Calculated properties

According to r²SCAN+rVV10, an F atom (bonded to Ga and In of the surface) of reacted NF3 (split into F2N (on As) and F (on Ga and In)) on bare In0.5Ga0.5As(110) (coverage 0.69 per nm²) (remark: the alloy is an ordered stand-in; other products may be lower) has a r(F_ads–Ga_surf) of 1.88 angstrom, a r(F_ads–In_surf) of 2.26 angstrom and a height along the surface normal, measured from the adsorbate-free slab's topmost heavy atom of -1.2 angstrom.